{"formula": "ScN", "sg": "P63mc", "case": "on the lattice of InN", "xc": "PBEsol", "shear modulus (Hill average) [GPa]": 52.18, "Young's modulus (Hill average) [GPa]": 133.6, "elastic constant C11 [GPa]": 185.3, "elastic constant C12 [GPa]": 79.77, "elastic constant C13 [GPa]": 68.29}
{"formula": "Sn2Se3S", "sg": "R-3m", "xc": "MACE-MPA-0 (machine-learned potential)", "shear modulus (Hill average) [GPa]": 20.05, "Young's modulus (Hill average) [GPa]": 50.40, "elastic constant C11 [GPa]": 68.06, "elastic constant C12 [GPa]": 23.49, "elastic constant C13 [GPa]": 15.84, "elastic constant C33 [GPa]": 65.13}